Computed values

At the HSE06 on r2SCAN geometries level, an In atom (bonded to 6 O; 2.68 Å from the defect) at interstitial H (charge +1; as a hydroxyl; nearest metals In at 2.5 Å, In at 2.6 Å, In at 2.6 Å, In at 2.7 Å and Ga at 2.8 Å) in a-In–Ga–Zn–O with cation ratio In:Ga:Zn = 4:1:1 (remark: such values missed their lab check, which had only other elements; a learned potential made the glass) shows an indium-115 quadrupolar coupling C_Q of -112 MHz.
According to HSE06 on r2SCAN geometries, a Zn atom (bonded to 4 O; to 5 O without the defect; 2.30 Å from the defect) at an O vacancy holding two H (charge +2; as one H on metal and a hydroxyl; the missing O was bonded to 1 Ga and 3 Zn; nearest metals Ga at 1.7 Å, Zn at 2.1 Å, Zn at 2.1 Å, Zn at 2.3 Å and Zn at 3.4 Å) in amorphous Ga-Zn-O with Ga:Zn = 1:5 (remark: such values missed their lab check; a learned potential made the glass; the sign means little, as η is near 1) has a ⁶⁷Zn NQCC (C_Q) of -22.3 MHz.